Simulation summary

- palladium silicide (Pd2Si) (space group P-62m, No. 189), substitutional Sc impurity at the Si site, the lowest of the inequivalent sites: PBEsol on r2SCAN geometries (remark: not checked against measurements) solution energy (against bulk Sc and bulk Si) 0.07 eV
- cobalt disilicide (CoSi2) (space group Fm-3m, No. 225), P in an interstitial position, most stable site, P takes a site of Co and pushes that atom out, P next to 1 Co and 8 Si, host Co displaced off the lattice sites, P taken from PH3 with release of H2: PBEsol on rescaled r2SCAN geometries (remark: not checked against measurements) solution energy (without zero-point energy) 0.87 eV, solution energy (with zero-point energy from r2SCAN) 0.70 eV
- trinickel silicide (Ni3Si) (space group Pm-3m, No. 221), substitutional Re impurity at the Ni site, rich limits set by the pure elements or spontaneous vacancies, ignoring other compounds: r2SCAN (remark: not checked against measurements) solution energy (Ni-rich, Re from bulk Re) 1.62 eV, solution energy (Si-rich, Re from bulk Re) 1.05 eV
- niobium disilicide (NbSi2) (space group P6222, No. 180), substitutional Na impurity at the Nb site, rich limits set by the pure elements or spontaneous vacancies, ignoring other compounds: PBEsol on r2SCAN geometries (remark: not checked against measurements) solution energy (Nb-rich, Na from bulk Na) 4.17 eV, solution energy (Si-rich, Na from bulk Na) 2.19 eV